PBE gives the (010) surface of ferroelectric sodium nitrite (5.5 Å thick film) a surface energy of 0.29 J/m².

r2SCAN predicts that the (10-11) surface of α-quartz GeO2 [P3221] (10.5 Å film) has an ionization energy of 7.95 eV.

PBEsol predicts that Ga$_8$HfNa [#12] has a density of states within about 0.2 eV of the Fermi level of 0.337 states/eV per atom.

AM05 predicts that Sr4Hf4Pb4BiAs [P1] has a volume of 28.5 Å³ per atom.